DFT results

Formula	System	Theory	Remark	Result
the transition state for diffusion of C into the Mo(110) surface	1.8 C atoms/nm², between its most stable site up to 2.15 Å deep and that 2.15 to 4.3 Å deep	rev-vdW-DF2	-	greatest distance moved by a host atom 0.38 angstrom; lattice distortion energy of the host 1.85 eV
germanium-I	chromium at an interstitial site (Cr_i), in the lowest form on its migration path	HSE06	the same calculation in r2SCAN missed its lab check	diagonal component of the isotropic elastic dipole tensor, P11 = P22 = P33 (charge state +1, EF at VBM, positive for lattice expansion) 6.1 eV
decomposition of surface-bound CH3NHCH2 to surface-bound CH3NHCH and hydrogen adatom on Ru(10-11)	-	r²SCAN+rVV10//rev-vdW-DF2	not checked against measurements	reaction energy at infinite separation of the adsorbed species -0.38 eV
pristine (-111) facet of m-HfO2	surface Hf atom (bonded to 6 O, and to N of the adsorbate; 1.4 Å below the adsorbate-free surface's top heavy atom; one of 2 alike) beside intact adsorbed N2H4, coverage 0.76 per nm²	HSE06 ΔSCF on r²SCAN+rVV10 geometries	its lab check passed, but had no case like this; less sure for a transition metal in a compound	ΔEB(Hf 4f7/2) relative to the substrate line 0.11 eV